Simulation summary

With r2SCAN+rVV10, we obtain for a 2D sheet of monoclinic Pt2SSe2Te (P2_1) (N = 4 layers) a cleavage energy Ecl of 0.46 J/m2.

With r2SCAN+D3(BJ), we obtain for a 2D sheet of monoclinic Hf2Zr2VSe10 (hafnium zirconium vanadium selenide) (C2/m) (1 ML) a cleavage energy Ecl of 0.37 J/m2.

Calculations on a 2D sheet of stibnite S3Sb2 (N = 2 layers) with LDA yield a cleavage energy Ecl of 0.55 J/m2.

Calculations on a sheet of SrTl2O2 (R-3m) (3 layers) with rVV10 yield a cleavage energy Ecl of 0.45 J/m2.

Calculations on a 2D sheet of monoclinic AgAuCl4 (silver gold chloride) (C2/c) (1 ML) with HSE06+D3 yield a cleavage energy Ecl of 0.17 J/m2.

With rVV10, we obtain for a 2D sheet of monoclinic CoI3 (cobalt iodide) (C2/m) (N = 3 layers) a cleavage energy Ecl of 0.35 J/m2.

With PET-MAD-S 1.6+D3(BJ) (machine-learned potential), we obtain for a 2D sheet of orthorhombic AtHfN (Pmmn) (N = 2 layers) a cleavage energy Ecl of 0.36 J/m2.

With r2SCAN+rVV10, we obtain for a 2D sheet of orthorhombic PPdS (Pbcn) (1 ML) a cleavage energy Ecl of 0.47 J/m2.

With rVV10, we obtain for a 2D sheet of trigonal PtSSe (P-3m1) (N = 2 layers) a cleavage energy Ecl of 0.52 J/m2.

Calculations on a 2D sheet of rhombohedral HfO6SiSn2 (R3) (N = 3 layers) with r2SCAN+rVV10 yield a cleavage energy Ecl of 0.28 J/m2.

Calculations on a 2D sheet of hexagonal AsCo2Te2 (P6_3/mmc) (1 ML) with rVV10 yield a cleavage energy Ecl of 0.57 J/m2.

With HSE06+D3, we obtain for a 2D sheet of monoclinic ScTaS4 (scandium tantalum sulfide) (P2/m) (N = 3 layers) a cleavage energy Ecl of 0.28 J/m2.

With rVV10, we obtain for a 2D sheet of triclinic ClHgTe (P-1) (1 ML) a cleavage energy Ecl of 0.46 J/m2.

Calculations on a 2D sheet of monoclinic In2Te5 (indium telluride) (C2/m) (N = 2 layers) with r2SCAN+D3(BJ)-ATM yield a cleavage energy Ecl of 0.27 J/m2.

With rVV10, we obtain for a 2D sheet of monoclinic PtS2Se2V (C2/m) (1 ML) a cleavage energy Ecl of 0.50 J/m2.

Calculations on a 2D sheet of rhombohedral As2SSe2 (R-3m) (1 ML) with r2SCAN+D3(BJ) yield a cleavage energy Ecl of 0.34 J/m2.

Calculations on a sheet of Bi2Sb4S4Te5 (Cm) (2 layers) with PET-MAD-S 1.6+D3(BJ) (machine-learned potential) yield a cleavage energy Ecl of 0.32 J/m2.

Calculations on a 2D sheet of monoclinic CoPtSe4 (cobalt platinum selenide) (P2/m) (1 ML) with rVV10 yield a cleavage energy Ecl of 0.79 J/m2.

Calculations on a 2D sheet of rhombohedral In7GaSe8 (indium gallium selenide) (R3m) (1 ML) with r2SCAN+rVV10 yield a cleavage energy Ecl of 0.25 J/m2.

Calculations on a sheet of PtSe2 (R-3m) (5 layers) with rVV10 yield a cleavage energy Ecl of 0.51 J/m2.

With rev-vdW-DF2, we obtain for a 2D sheet of monoclinic Ge4Se5Sn4Te3 (Pm) (N = 2 layers) (remark: doubtful: the cells may differ in a second way, such as a distortion that only some of them made, so their differences needn't come from the stated change) a cleavage energy Ecl of 0.45 J/m2.

Calculations on a 2D sheet of rhombohedral ZrS2 (zirconium sulfide) (R-3m) (N = 4 layers) with r2SCAN+D3(BJ) yield a cleavage energy Ecl of 0.33 J/m2.

With r2SCAN+D3(BJ), we obtain for a 2D sheet of monoclinic TaWMoSe6 (tantalum tungsten molybdenum selenide) (Cm) (N = 2 layers) a cleavage energy Ecl of 0.52 J/m2.

With r2SCAN+rVV10, we obtain for a sheet of AuSb2S2 (P21/m) (2 layers) a cleavage energy Ecl of 0.78 J/m2.